silanol-terminated SiO₂(101) in the α-cristobalite structure, α_OH = 4.9 OH/nm² (single silanols only), reaction O-TaCl4* + SiH4 → O-TaHCl3* + SiH3Cl (ligand swap with a co-reactant; following O-H* + TaCl5 → O-TaCl4* + HCl; the grafted Ta is bonded to one O and one OH of the surface), 1.63 nm² cell / transition-state theory on r²SCAN+rVV10 (remark: not checked against measurements) / lg(k/s⁻¹), adsorbed state → TS, at 300 °C 2.7 / lg(k/s⁻¹), adsorbed state → TS, at 400 °C 4.0
otherwise H-covered Si(001)-2×1 with rebonded SB steps, reaction NH3(g) → NH2* + H* (dissociative adsorption) at the two atoms of the upper terrace's last dimer (bare Si and bare Si), 4.73 nm² cell / transition-state theory on HSE06-D3(BJ)//r²SCAN+rVV10 with a CCSD(T) cluster correction (remark: r2SCAN+rVV10 missed its lab check on barriers) / lg(k/s⁻¹), adsorbed state → TS, at 800 °C 9.5 / lg(k/s⁻¹), adsorbed state → TS, at 1000 °C 10.0